Simulation summary

Task: estimate the PBEsol on r²SCAN geometries result for Cr migration by the vacancy mechanism in ZrC in Fm-3m (on Zr's site, paired with a vacancy of Zr).
Answer: μ(Cr) at the transition state 0.9 μ_B

Task: estimate the optB86b-vdW on r²SCAN geometries result for Cr diffusing by the vacancy mechanism in hafnium(III) nitride (HfN) in Fm-3m, no. 225 (occupying the Hf lattice site, associated with a missing Hf atom).
Answer: μ(Cr) at the transition state 1.29 μ_B

Task: estimate the RPBE on r²SCAN geometries result for substitutional Cr on the Si site (Cr_Si) in tantalum disilicide (TaSi2) in P6222, no. 180.
Answer: Cr magnetic moment 2.48 μ_B

Q: What does r2SCAN give for the Cr interstitial (Cr_i) in zirconium (Zr) in P63/mmc, no. 194?
A: The Cr magnetic moment is 1.34 μ_B, the defect relaxation volume is 13.6 Å^3 and the shortest Cr-Zr interatomic distance is 2.26 Å.